DFT results

We ran DFT (LDA) on vacancy-compensated Zn-doped Pca2₁ ZrO2, Zn on 3.12% of cation sites and vacancies on 1.56% of O sites (in-plane cell vectors of the polar phase's (111) plane scaled by +2% biaxial strain, own orientation of lowest energy, one special quasi-random Zr31ZnO63 cell) (remark: not checked against measurements) and found that its energy relative to the polar Pca21 film is 0.0 meV per formula unit.
When Rh substituting for Hf in monoclinic HfO2 (charge +2, spin 3/2, about C1 symmetry, nucleus: O with 1 Rh at 2.13 Å and 3 Hf at 2.20 to 2.45 Å, 2.13 Å from the atom with the most spin) is calculated with r2SCAN on HSE06 geometries (remark: a lower, rearranged state exists), the quadrupole coupling eQVzz/h of ¹⁷O is -4.28 MHz and the net spin on the atom (in its Voronoi cell) is 0.064 electrons.
When the Cl adatom on the (111) surface of Rh [Fm-3m] (stepped (332) slab, no reconstruction, step type: B (close-packed, triangular microfacet), terrace width: 12.3 Å, coverage: 1 Cl per 8.0 Å of step, site: fcc hollow at step, Rh coordination: 2 edge + 1 terrace) is calculated with DFT (PBEsol) (remark: not checked against measurements), the energy relative to its best terrace site is -0.19 eV.
When a pair made of Si substituting for Zr and Cl substituting for O in monoclinic ZrO2 [P21/c] (charge 0, spin 1/2, on the O site with 3 Zr at a mean 2.09 Å, about C1 symmetry, nucleus: Zr with 7 O at 2.05 to 2.31 Å, 3.3 Å from the atom with the most spin) is calculated with r2SCAN on HSE06 geometries (remark: hardly checked against measurements for such a metal; this charge is never the stable one; the orbital term is left out, and may be large; the isotropic part lacks core polarization; in a test radical the isotropic part was over 25% off the all-electron value), the axial ⁹¹Zr hyperfine coupling b (A∥ = a + 2b) is -1.11 MHz.
We ran ωB97M-V//ωB97X-D3(BJ) on the gas-phase reaction between SiCl(CH3)3 and CF3 yielding SiCl(CH2)(CH3)2 and CHF3 by abstraction (remark: this method missed its lab check on activation energies) and found that its activation enthalpy at 298 K (from separated reactants, doublet path) is 35.3 kJ/mol.
When gaseous BMe2(CH2SiMe3) (name: dimethyl(trimethylsilylmethyl)borane) is calculated with PBE0-D3(BJ)//ωB97X-D3(BJ), the vertical ionization energy is 9.56 eV and the adiabatic ionization energy is 8.75 eV.
We ran ωB97M-V/C-PCM//B3LYP-D4 on aqueous Si–N bond breaking in Si(OH)2F–NHSiH3 (model cluster for silicon nitride) by the HO2⁻ ion without breaking its O–O bond (associative pathway, 3 additional explicit waters, etchant concentration 1 mol/L) (remark: this method missed its lab check; in ωB97M-V/SMD it lies below a neighboring minimum, so is no barrier from that side) and found that its Gibbs energy of the second transition state relative to the separated reactants (H transfer, 25 °C) is 4.7 kJ/mol.
We ran r2SCAN+rVV10 on a free-standing (001) film of 6 cation layers cut from monoclinic (P21/c) Hf0.5Zr0.5O2 (Hf and Zr in alternate planes, 2×1 cell, bare, doped with 1 Ta for Hf and 1 N for O per 53 Å² cell, dopants in the second cation layer at the face with the lower vacuum level before doping) (remark: this method missed its lab check) and found that its segregation energy from the film's middle (negative if favorable) is -0.078 eV per Ta.
We ran r2SCAN+rVV10 on Mn_4 cluster adsorbed on Ir(111) (lowest-lying isomer found, unreacted with the support) (remark: this method missed its lab check) and found that its binding energy per atom against isolated adatoms (positive if bound) is 0.01 eV, its energy to detach one atom as an isolated adatom is -0.06 eV, its binding energy per atom against free atoms (positive if bound) is 3.96 eV and its energy to split into adsorbed clusters of 2 and 2 atoms is 0.16 eV.
When OOH/Ru(0001) with 1.9 EtCp nm⁻² preadsorbed (surface cell area 1.59 nm²) is calculated with rev-vdW-DF2 (remark: an adsorbed state may be short-lived), the net Bader charge on the adsorbate is -0.60 e, the work function change on adsorption is 0.18 eV and the highest harmonic wavenumber of the adsorbate is 3093 cm-1.
When magnesium replacing silicon at the Shockley partial of 90° character in Si [Fd-3m] (Burgers vector 1/6⟨112⟩, line along ⟨110⟩, glide plane (111), core structure: glide set, with the single-period reconstruction, one defect per 15.4 Å of line) is calculated with HSE06 on r2SCAN geometries (remark: not checked against measurements), the most stable charge state (at the core, Fermi level at mid-gap) is 0.00 e, the most stable charge state (in the bulk, Fermi level at mid-gap) is -1 e, the transition level above the bulk valence band (0/-2, at the core) is 0.86 eV, the transition level above the bulk valence band (+1/0, in the bulk) is 0.24 eV, the transition level above the bulk valence band (0/-1, in the bulk) is 0.45 eV and the transition level above the bulk valence band (-1/-2, in the bulk) is 0.81 eV.
When an O atom (neighbours In at 2.10 Å (which has 6 O), In at 2.19 Å (6 O), In at 2.29 Å (6 O), In at 2.39 Å (6 O)) in amorphous ternary oxide containing indium and zinc in a mole ratio of 5 to 1 (defect-free, melt-quenched sample 6, broadened by 1 eV, energy scale aligned to the experimental peak of ZnO) is calculated with LAK with a full core hole on r2SCAN geometries (remark: such values missed their lab check; a learned potential made the glass), the peak energy of the O K-edge absorption (5th of 5 peaks) is 544.1 eV.
When a surface Ta atom (bonded to 5 N, and to Cl of the adsorbate; 0.6 Å below the adsorbate-free surface's top heavy atom) beside reacted SiCl2 (split into ClSi (on N and Ta) and Cl (on Ta)) on bare cubic TaN(100), distorted (coverage 0.65 per nm²) is calculated with r2SCAN ΔSCF on r2SCAN+rVV10 geometries (remark: its lab check passed, but had no case like this; the thin slab distorts; the surface is metastable, as it has a lower form; includes a rearrangement of the slab; the slab is probably too thin, so it may be 0.4 eV off; its calibration, in a metal, may not carry over; other products may be lower), the core-level Ta 4f7/2 binding energy (from the Fermi level, calibrated to one measured line) is 24.34 eV.
We ran hybrid DFT (HSE06) on an adatom of In on free-standing monolayer 1T-ZrSe2 and found that its most stable charge with Fermi level in mid gap is 1 e, its highest stable charge is 1 e and its lowest stable charge is 0.00 e.
When the ligand transfer F* + Zn(C2H5)2 → C2H5* + ZnF(C2H5), which hands C2H5 to a top Al atom (originally bonded to 2 O and 2 F) on fluorine-passivated α-Al2O3(0001) with 10.2 fluorine atoms per nm² (1.37 nm² surface cell) is calculated with r2SCAN+rVV10 (remark: the starting site has a lower form), the zero-point correction to the activation barrier (from the adsorbed state) is -0.02 eV, the zero-point correction to the transition-state energy (relative to the separated reactants) is 0.03 eV, the zero-point correction to the adsorption energy before reaction is 0.04 eV and the zero-point correction to the reaction energy (from the separated reactants to the separated products) is 0.01 eV.
When Al on In's site next to Al on In's site in bixbyite In2O3 [Ia-3] (charge +1, spin 1/2, on the In site with 6 O at a mean 2.18 Å and the In site with 6 O at a mean 2.19 Å, about C1 symmetry, nucleus: O with 1 Al at 2.13 Å, 3 In at 2.17 to 2.22 Å and 1 O at 2.34 Å, 2.34 Å from the atom with the most spin) is calculated with hybrid DFT (HSE06), the isotropic ¹⁷O hyperfine coupling a is -44.1 MHz, the axial ¹⁷O hyperfine coupling b (A∥ = a + 2b) is -37.8 MHz, the quadrupole coupling eQVzz/h of ¹⁷O is -3.97 MHz, the field-gradient asymmetry η is 0.21, the net spin on the atom (in its Voronoi cell) is 0.229 electrons and the net s spin on the atom (in its PAW sphere) is 0.007 electrons.
We ran LAK with a full core hole on r2SCAN geometries on an O atom (neighbours Ga at 1.86 Å (which has 4 O), In at 2.13 Å (5 O), In at 2.14 Å (6 O); 3.25 Å from the defect) at an O vacancy (charge +2; the missing O was bonded to 2 In and 1 Ga; nearest metals In at 2.1 Å, In at 2.4 Å, Ga at 2.8 Å, Ga at 3.1 Å and Zn at 3.3 Å) in amorphous In-Ga-Zn-O (In:Ga:Zn = 2:3:1) (spectrum broadened by 1 eV, photon energies calibrated using the experimental ZnO peak) (remark: not checked against measurements; a learned potential made the glass; includes a lasting rearrangement of the glass) and found that its peak cross-section of the O K-edge absorption (1st of 3 peaks) is 0.99 Mb, its peak cross-section of the O K-edge absorption (2nd of 3 peaks) is 0.79 Mb and its peak cross-section of the O K-edge absorption (3rd of 3 peaks) is 0.38 Mb.
We ran LDA on r2SCAN+rVV10 geometries on a shorted capacitor of polar (Pca21) Hf0.5Zr0.5O2 (001) between RuAl(110) electrodes (8 cation planes thick, ordered alloy, CsCl-type RuAl strained to fit the film, abrupt single-domain model, polarization counted from cubic fluorite, with 1/2 O removed and 1/2 N added for each outermost cation at its top interface, at the top electrode) (remark: the same calculation in r2SCAN+rVV10 missed its lab check; includes any change in the interface's bonding) and found that its change in the electron barrier on polarization switching (pointing away from the electrode minus toward it) is -0.03 eV.
We ran rev-vdW-DF2 on an ordered monolayer of the phosphonic acid C6H7O3P (R-PO(OH)2 → RPO3H* + ½ H2, R = phenyl) on bare Al(111) (3.63 molecules per nm², 1 per cell) (remark: this kind of calculation missed its lab check; such tilts were far too large) and found that its tilt of the tails from the surface normal is 36 degrees.
When a Zn atom (bonded to 4 O at 1.92 to 2.05 Å) in amorphous In-Ga-Zn-O (In:Ga:Zn = 1:1:2) (undefected host, quenched structure no. 8) is calculated with HSE06 on r2SCAN geometries (remark: such values missed their lab check; a learned potential made the glass), the quadrupole coupling C_Q of ⁶⁷Zn is -24.9 MHz.
When an O atom (bonded to 2 Ga and 2 Zn; to 2 Ga and 1 Zn without the defect; 3.23 Å from the defect) at an O vacancy holding two H (charge 0; as two H on metals; the missing O was bonded to 1 Ga and 3 Zn; nearest metals Zn at 1.7 Å, Zn at 2.0 Å, Ga at 2.3 Å, Zn at 2.9 Å and Ga at 3.2 Å) in amorphous In-Ga-Zn-O (In:Ga:Zn = 1:3:2) is calculated with DFT (r2SCAN) (remark: not checked against measurements; a learned potential made the glass; with the core hole its sign may differ), the initial-state O 1s binding-energy shift (relative to its element's mean in the defect-free film) is 0.42 eV and the initial-state O 1s binding-energy shift (relative to the same atom without the defect) is 0.55 eV.
We ran HSE06 on r2SCAN geometries on a Ga atom (bonded to 5 O; 3.46 Å from the defect) at an O vacancy (charge +2; the missing O was bonded to 2 Ga and 1 Zn; nearest metals Ga at 1.9 Å, Ga at 2.1 Å, Zn at 2.5 Å, Ga at 3.4 Å and Ga at 3.5 Å) in amorphous ternary oxide containing gallium and zinc in a mole ratio of 2 to 1 (remark: such values missed their lab check; a learned potential made the glass) and found that its quadrupole coupling C_Q of ⁷¹Ga is 7.5 MHz.
We ran ωB97M-V/C-PCM//B3LYP-D4 with no outer waters on the aqueous equilibrium [Hf(OH)6]²⁻ + C4H6O5 ⇌ [Hf(C4H3O5)(OH)3]²⁻ + 3 H2O (ligand, in any protonation state: L-malate) (remark: not checked against measurements, and ωB97M-V/SMD's mean absolute error on binding constants is 9.3 log units) and found that its log10 of the equilibrium constant at 25 °C is 26.7.
We ran HSE06-D3(BJ)//r2SCAN+rVV10 on the etch step (*Si)2SiCl2 + Cl2(g) → (*Si)SiCl3 + *SiCl (Cl2 breaking the Si-Si back bond; once the site has reacted with 1 Cl2) on (100)-oriented Si0.5Ge0.5 with a 2×1 surface whose dimer atoms each carry one Cl (Si site, nearest neighbors before the step: Cl 2.04 Å, Cl 2.06 Å, Si 2.33 Å, Si 2.33 Å, bond broken: 2.33 Å, cell area: 1.22 nm²) (remark: not checked against measurements; includes the strain of a crowded layer; one random arrangement of the alloy) and found that its adsorption energy before reaction (negative if bound) is -0.21 eV and its reaction energy (from the separated reactants to the product) is -2.60 eV.
When CoAl [Pm-3m] ([100] tensile deformation with full transverse and shear relaxation) is calculated with DFT (PBEsol) (remark: not checked against measurements; in r2SCAN an instability sets in before the peak), the engineering tensile strain at the peak stress is 60 %.
We ran r2SCAN+rVV10 on C2H4 adsorbed on NH2/NH3-terminated GaN(0001), 3 NH2 and 1 NH3 per 4 top Ga atoms (molecular adsorbate, areal density 0.95 nm⁻²) (remark: the slab has an unscreened polarization field) and found that its shortest nonbonded distance from adsorbate C to surface H is 2.77 Å, its largest change in C-H bond length on adsorption is 0.002 Å and its largest change in C-C bond length on adsorption is 0.001 Å.
We ran DFT (r2SCAN) on a Zn atom (neighbours O at 1.94, 2.01 and 2.05 Å; H at 1.64 Å; nearest metal In at 3.10 Å; 1.64 Å from the defect) at an O vacancy with one H 4.0 Å away (charge -1; as H on metal; the missing O was bonded to 2 In and 2 Zn; the metals nearest to the vacant site are Ga at 1.6 Å, In at 1.6 Å, Zn at 2.1 Å, Ga at 3.2 Å and Zn at 3.4 Å) in amorphous In-Ga-Zn-O (In:Ga:Zn = 3:1:1) (remark: such values missed their lab check; a learned potential made the glass; it may ionize in a larger cell; metals trap two of the electrons, and in HSE06 such forms are almost never as stable as charge +1; the sign means little, as η is near 1) and found that its quadrupole coupling C_Q of ⁶⁷Zn is 18.7 MHz and its field-gradient asymmetry η is 0.93.
When a Si atom (bonded to 2 H and 2 I, and to N of the surface) of intact adsorbed SiH2I2 on bare AlN(10-10) (coverage 1.08 per nm²) is calculated with HSE06 ΔSCF on r2SCAN+rVV10 geometries (remark: not checked against measurements; at best metastable, as a reacted form is lower), the core-level Si 2p3/2 binding-energy shift (relative to Si bonded to 2 H and 2 I in gaseous SiH2I2) is -1.15 eV.
When Ga:ZrO2 in the antipolar Pbca phase, 12.5 cation% Ga, with compensating V_O on 3.12% of O sites (in-plane cell vectors of the polar phase's (111) plane scaled by -2% biaxial strain, own orientation of lowest energy, one special quasi-random Zr28Ga4O62 cell) is calculated with DFT (PBEsol) (remark: not checked against measurements; the monoclinic phase is strongly distorted), the energy relative to the monoclinic film is 14.9 meV per formula unit.
We ran DFT (PBEsol) on the band of the O-H stretch of OH bonded to three Ti (one mode per cell) at the reacting site before the step O-H* + SiMe3(NMe2) → O-SiMe3* + HNMe2 on TiN(111) with a full layer of O on the sites of the next N layer and H on one O in three (cell area 0.9 nm²) (remark: an idealized termination) and found that its mean length of the stretching bonds is 0.972 Å.
When an O atom (neighbours Ga at 1.83 Å (which has 4 O), Zn at 1.97 Å (4 O), In at 2.05 Å (5 O), Zn at 2.42 Å (6 O)) in amorphous In-Ga-Zn-O (In:Ga:Zn = 3:1:2) (defect-free, melt-quenched sample 6, broadened by 1 eV, energy scale aligned to the experimental peak of ZnO) is calculated with LAK with a full core hole on r2SCAN geometries (remark: not checked against measurements; a learned potential made the glass), the peak cross-section of the O K-edge absorption (1st of 2 peaks) is 1.11 Mb and the peak cross-section of the O K-edge absorption (2nd of 2 peaks) is 0.62 Mb.
When a Ga atom (bonded to 4 O at 1.79 to 1.93 Å) in amorphous In-Ga oxide (In:Ga = 1:5) (defect-free, quenched sample 5) is calculated with DFT (r2SCAN) (remark: such values missed their lab check; a learned potential made the glass), the quadrupole coupling C_Q of ⁷¹Ga is -27.1 MHz and the field-gradient asymmetry η is 0.56.